a Si₂Ge-back-bonded Ge dangling bond near the interface of SiO₂ with strain-free Si₀.₇₅Ge₀.₂₅(001) (1.4 Å into the Si0.75Ge0.25 from interface 1, total charge +1, reaction: Ge-H + H in a bond of the channel → bare Ge + H2) was studied in r2SCAN (remark: one path at one site in one model; the reactants have a lower arrangement; the same calculation in HSE06 missed its lab check), where its Ea,fwd equals 0.74 eV and its energy of reaction (final minus initial state) equals -0.04 eV. SiO₂/Si(001) interface with a nearby oxygen vacancy (0.0 Å into the Si from interface 1, total charge 0, reaction: among the atoms of Si-Si + HCl, a step that breaks Si-Si and Cl-H and forms Si-H, Si-H and Si-Cl) was studied in r²SCAN+rVV10 (remark: one path at one site in one model; a more direct path may be much lower; not checked against measurements), where its Ea,fwd equals 1.12 eV and its Ea,rev equals 0.55 eV. Within HISS, a regular Si-O bond adjacent to the SiO₂/4H-SiC(112̄0) interface (0.2 Å into the 4H-SiC from interface 1, total charge 0, reaction: Si-O + H2 → Si-H + H-O) (remark: one path at one site in one model; not checked against measurements) is found to have an Ea,fwd of 3.29 eV, an Ea,rev of 1.56 eV and an energy of reaction (final minus initial state) of 1.73 eV.